Calculated properties

* BaGaNiSr (#160): r²SCAN+rVV10 mean Bader charge on barium atoms 0.85 e, mean Bader charge on strontium atoms 0.83 e, mean Bader charge on nickel atoms -0.96 e, mean Bader charge on gallium atoms -0.71 e
* Be₁₃Pu (#226): DFT (r2SCAN) mean Bader charge on plutonium atoms 1.21 e, mean Bader charge on beryllium atoms -0.09 e
* O₄PbPd₂ (#88): DFT (r2SCAN) mean Bader charge on lead atoms 1.85 e, mean Bader charge on palladium atoms 0.98 e, mean Bader charge on oxygen atoms -0.96 e
* Ba2AgZn3 (Cm): DFT (r2SCAN) mean Bader charge on barium atoms 1.13 e, mean Bader charge on silver atoms -0.78 e, mean Bader charge on zinc atoms -0.49 e
* Ca₇Cr₂Mn₆O₂₃Sr (#1): r²SCAN+U mean Bader charge on strontium atoms 1.60 e, mean Bader charge on calcium atoms 1.60 e, mean Bader charge on manganese atoms 1.94 e, mean Bader charge on chromium atoms 2.00 e, mean Bader charge on oxygen atoms -1.24 e
* HfO₁₂P₃Ta (#161): DFT (r2SCAN) mean Bader charge on hafnium atoms 2.88 e, mean Bader charge on tantalum atoms 3.18 e, mean Bader charge on phosphorus atoms 3.93 e, mean Bader charge on oxygen atoms -1.49 e
* C6H7NO3S (Pca21): r²SCAN+rVV10 mean Bader charge on carbon atoms 0.01 e, mean Bader charge on hydrogen atoms 0.29 e, mean Bader charge on oxygen atoms -1.41 e, mean Bader charge on nitrogen atoms -1.22 e, mean Bader charge on sulfur atoms 3.40 e
* LuCu3S3 (R-3): DFT (r2SCAN) mean Bader charge on lutetium atoms 1.92 e, mean Bader charge on copper atoms 0.48 e, mean Bader charge on sulfur atoms -1.12 e
* tetragonal AgI (#129): r²SCAN+rVV10 mean Bader charge on silver atoms 0.31 e, mean Bader charge on iodine atoms -0.31 e
* Sr2GaGe3 (Cm): DFT (r2SCAN) mean Bader charge on strontium atoms 1.35 e, mean Bader charge on gallium atoms -0.38 e, mean Bader charge on germanium atoms -0.77 e
* Cl₁₂IrRb₄Sb (#123): r²SCAN+rVV10 mean Bader charge on rubidium atoms 0.87 e, mean Bader charge on iridium atoms 1.10 e, mean Bader charge on antimony atoms 2.21 e, mean Bader charge on chlorine atoms -0.57 e
* LiPt2 (Fd-3m): DFT (r2SCAN) mean Bader charge on lithium atoms 0.90 e, mean Bader charge on platinum atoms -0.45 e